Computed values

At the MACE-MPA-0 (machine-learned potential) level, Ag3InP2O8 [C2/m] (+3% biaxial strain in the (001) plane) shows an energy difference ΔE with respect to the unstrained lattice of 7.218 meV atom⁻¹ and a mean biaxial stress (tension positive) of 2.841 GPa.